Calculated properties

NaP4N7 (C2/c, No. 15), evaluated at temperature T = 300 K / r²SCAN / median mean free path (MFP) of heat-conducting phonons: 90 nm / median group velocity of heat-carrying phonons: 4.6 km/s / τ_median of heat-conducting phonons: 17 ps
full-Heusler Fe2TiGe, evaluated at temperature T = 300 K / r²SCAN / wavenumber below which modes carry 50% of the heat in a polycrystal with 100 nm grains: 182 cm-1 / wavenumber below which modes carry 90% of the heat in a polycrystal with 100 nm grains: 284 cm-1